First-principles data

According to PBE+D3, ordered Mg0.5Zn0.5SnO3 in R3 (+3.6% biaxial strain in the (0001) plane) has a volume of 12 Å³ per atom.
At the SCAN level, Fe6PtNi in P4/mmm (-1.5% uniaxial strain along [110]) shows a net moment of 2.3 μB per atom.
According to PET-OMAD-S (machine-learned potential), defect chalcopyrite zinc indium selenide (+2.25% biaxial strain in the (001) plane) has an energy relative to the unstrained cell of 3.693 meV/atom and a mean in-plane stress, positive in tension of 0.971 GPa.
At the PBE+D3(BJ) level, WSSe in P-6m2 shows a volume of 19 Å³ per atom.
At the DFT (LDA) level, TaN in P63/mmc shows an elastic constant C13 of 201.2 GPa, an elastic constant C33 of 717.6 GPa and an elastic constant C44 of 245.2 GPa.
At the DFT-PBE level, Ta2VSi6 in C222 shows a density of states within about 0.2 eV of the Fermi level of 0.416 states/eV per atom.
At the DFT-PBEsol level, Gd2O2Te (gadolinium oxytelluride) in I4/mmm (remark: without LO-TO splitting) shows a top optical phonon of 490 cm⁻¹.
According to HSE06@PBE, a nanosheet of PbO (lead(II) oxide) (-2% biaxial strain in its plane) has an ionization potential of 5.5 eV.
At the MACE-MPA-0 (machine-learned potential) level, ZnSiS3 in R3c shows an energy of formation of -0.4 eV per atom.
According to DFT-r2SCAN, ordered Sn0.5Si0.5O2 in Pc (+2% biaxial strain in the (001) plane, other dimensions held) has an energy relative to the unstrained cell of 2.190 meV/atom and a mean in-plane stress, positive in tension of 1.575 GPa.
According to DFT-PBEsol, CoNi4Si10 in Immm (-3% biaxial strain in the (100) plane) has a density of states within about 0.4 eV of the Fermi level of 0.207 states/eV per atom, an energy relative to the unstrained cell of 21.27 meV/atom and a mean in-plane stress, positive in tension of -9.582 GPa.
According to HSE06@PBE, ordered Hf0.5Zr0.5GeO4 in Pmm2 has a calculated smallest direct gap of 2.426 eV.
At the TPSS level, NdVO3 in Pm-3m shows a calculated band gap of 0.0 eV.
At the DFT-PBE level, GaAlNP in Pmm2 shows a volume of 16 Å³ per atom.
According to DFT (LDA), InVP2Br2 in P-6m2 has a density of states within about 0.2 eV of the Fermi level of 0.533 states/eV per atom.
At the DFT (LDA) level, PtPdTe4 in P21/c (-1.2% uniaxial strain along [001]) shows an energy relative to the unstrained cell of 0.965 meV/atom and a uniaxial stress, positive in tension of -1.032 GPa.
According to DFT-PBE, CuMnO2 in P-1 (+3% uniaxial strain along [001]) has a longest distance from Cu to its first shell of neighbours of 1.868 Å and a mean transverse strain of -1.325 %.
At the DFT-PBEsol level, TiVO4 in Cmmm (-0.5% uniaxial strain along [001]) shows a lattice constant a of 6.451 Å, a lattice constant b of 6.511 Å, a lattice constant c of 2.860 Å, a density of 4.500 g/cm³, a mean distance to the nearest neighbour of 1.916 Å and a shortest distance from V to its first shell of neighbours of 1.906 Å.
According to PBE+D3(BJ), ordered Mg0.25Cd0.25Zn0.5Te in Cm (+2.25% biaxial strain in the (001) plane, other dimensions held) has a mean electron mass of 0.10 electron masses.
According to DFT-r2SCAN, stannite Cu2CdSnSe4 in I-42m (at 4 GPa) has a change in volume of -5.606 %.
According to DFT-PBE, a sheet of Hf3TiSe8 (-0.5% uniaxial strain in its plane, at right angles to a shortest lattice vector) has an electron affinity of 5.2 eV.
According to DFT-PBE, CaMgTa2N4 in I-4m2 (-0.75% biaxial strain in the (001) plane) has a density of states within about 0.2 eV of the Fermi level of 0.272 states/eV per atom, an energy relative to the unstrained cell of 2.416 meV/atom and a mean in-plane stress, positive in tension of -4.315 GPa.
According to DFT-r2SCAN, C40 TiSi2 in P6222 has a density of states within about 0.2 eV of the Fermi level of 0.379 states/eV per atom.
According to rev-vdW-DF2, tetragonal yttrium oxychloride (+1.5% biaxial strain in the (001) plane) has a calculated smallest direct gap of 5.131 eV.
At the DFT-PBEsol level, CaCu5-type lanthanum pentanickel shows a density of states within about 0.2 eV of the Fermi level of 1.012 states/eV per atom, a spin polarisation near the Fermi level of -25.20 % and a largest spin moment on one atom of 0.306 μB.
At the DFT-PBE level, PtMoTe4 in P-6m2 (+2% biaxial strain in the (0001) plane) shows a density of states within about 0.2 eV of the Fermi level of 0.531 states/eV per atom.
According to PET-OMAD-S (machine-learned potential), Lu2CH2 in I-4m2 (remark: doubtful: the cell is unstable against strain in DFT) has an elastic constant C11 of 70.41 GPa, an elastic constant C12 of 31.67 GPa, an elastic constant C13 of 41.94 GPa, an elastic constant C33 of 101.7 GPa and an elastic constant C44 of -5.72 GPa.
According to DFT-PBEsol, SrCaAu4As4 in C2/m has a density of 9.518 g/cm³, a mean distance to the nearest neighbour of 2.661 Å, a lattice constant a of 10.85 Å, a lattice constant b of 4.442 Å, a lattice constant c of 9.537 Å and a β of the conventional cell of 112.7 °.
At the PBE+D3(BJ) level, monoclinic indium monoselenide (+2.25% uniaxial strain along [010]) shows an energy relative to the unstrained cell of 2.045 meV/atom and a uniaxial stress, positive in tension of 1.120 GPa.
At the Stillinger-Weber (force field) level, Zn3SSeTe in P3m1 (remark: without LO-TO splitting) shows a top optical phonon of 422 cm⁻¹.
At the rigid-ion Morse (force field) level, Ba2ZrTiO6 in P4mm (-2% uniaxial strain along [100]) (remark: doubtful) shows a volume of 14 Å³ per atom.
According to DFT (LDA), CaSeS in Cc (remark: doubtful) has a hole mass (harmonic mean over directions) of 0.966 m_e.